DFT results

| Compound | Theory | Dopant ionization energy [meV] | Square root of the mean-square radius [nm] | Freeze-out temp. [K] |
|---|---|---|---|---|
| +0.56%-strained InP with Cd doping of 1.2×10¹⁵ cm⁻³ | VASP (r2SCAN) | 42.6 | 2.41 | 80.4 |